Formula; Space group; Case; Method; Result
Cd4SSe2Te; R3m; biaxially strained by +2% in the (10-10) plane; PBEsol; calculated VBM–CBM gap 0.00 eV
CoNiCu; Imm2; -; PBEsol; net magnetization 0.76 μ_B/atom